We ran r2SCAN meta-GGA on Zn3O (space group P2221) and found that its calculated band gap is 0.00 eV. We ran r2SCAN meta-GGA on Ru8Si7As (space group Pm-3m) and found that its calculated band gap is 0.00 eV.